First-principles data

[r²SCAN+rVV10] Sc5Ge3(0001)/bcc W(111): work of separation = 4.46 J m-2, shortest nearest-neighbor distance across the interface = 2.72 angstrom, work function difference (Sc5Ge3 minus W) = -1.74 eV
[r²SCAN+rVV10] Fm-3m MgSe(100) on C2/m Gd3BiO3(100): work of separation = 0.975 J m-2, shortest nearest-neighbor distance across the interface = 2.01 angstrom, dipole-induced potential shift at the interface = 0.0852 eV
[r²SCAN+rVV10] SrIn2P2(0001)/GaAs(111)B: work of separation = 1.71 J m-2, shortest nearest-neighbor distance across the interface = 2.56 angstrom, dipole-induced potential shift at the interface = -0.968 eV
[r²SCAN+rVV10] NaCl(110)/Sr2In2O5(100): work of separation = 0.678 J m-2, shortest nearest-neighbor distance across the interface = 2.25 angstrom
[r²SCAN+rVV10] CaMg2N2(0001)/CuBSe2(110), lattice match 2: work of separation = 0.504 J m-2, shortest nearest-neighbor distance across the interface = 1.87 angstrom, dipole-induced potential shift at the interface = -0.896 eV
[r²SCAN+rVV10] rhombohedral InSe(0001)/Zn3Mo2O9(001): work of separation = 0.339 J m-2, shortest nearest-neighbor distance across the interface = 2.81 angstrom, dipole-induced potential shift at the interface = -0.617 eV
[r²SCAN+rVV10] TaO2(100)/c-BN(111)B, lattice match 2 (remark: this method failed a lab check: work of separation): work of separation = 1.91 J m-2
[r²SCAN+rVV10] PbS(110)/Cu3VS4(110): work of separation = 0.835 J m-2, shortest nearest-neighbor distance across the interface = 2.17 angstrom, dipole-induced potential shift at the interface = -0.325 eV
[r²SCAN+rVV10] Al(111)/HfH2(101): work of separation = 1.96 J m-2, shortest nearest-neighbor distance across the interface = 2.00 angstrom, work function difference (Al minus HfH2) = 0.297 eV
[r²SCAN+rVV10] Fm-3m Cu(100) on Fm-3m SrPo(100) (remark: this method failed a lab check: work of separation): work of separation = 1.13 J m-2
[r²SCAN+rVV10] Pmn21 Cu3AsS4(010) on R-3m GaGeTe(0001): work of separation = 0.277 J m-2, shortest nearest-neighbor distance across the interface = 3.50 angstrom, dipole-induced potential shift at the interface = 0.141 eV
[r²SCAN+rVV10] Zr2Si(001)/YPtSb(100) (remark: this method failed a lab check: work of separation): work of separation = 2.52 J m-2
[r²SCAN+rVV10] Rh(001) on MoN(10−11) (δ-MoN structure): work of separation = 4.37 J m-2, adhesion energy Wad (capped at twice the metal's surface energy) = 4.37 J m-2, contact angle θ = 65.0 degrees, interfacial separation = 1.89 angstrom
[r²SCAN+rVV10] Mo2N(101)/BiTaO4(010) (remark: this method failed a lab check: work of separation): work of separation = 2.39 J m-2
[r²SCAN+rVV10] Pnma LaScO3(100) on Fm-3m Mg2Ge(110): work of separation = 1.06 J m-2, shortest nearest-neighbor distance across the interface = 2.00 angstrom, dipole-induced potential shift at the interface = -1.46 eV
[r²SCAN+rVV10] Na(110)/HfSiS(001): work of separation = 0.830 J m-2, shortest nearest-neighbor distance across the interface = 2.87 angstrom, work function difference (Na minus HfSiS) = -1.81 eV